{"formula": "amorphous HfO2 with 6.7 OH per nm²", "case": "Cl atom (bonded to Nb; Cl-Nb 2.32 Å; one of 3 alike) of intact adsorbed NbCl5, coverage 0.84 per nm²", "xc": "r2SCAN+rVV10", "remark": "one small patch, and a learned potential made the glass; a bond of the surface opens", "z − z(top heavy atom of the adsorbate-free surface) [Å]": 3.9}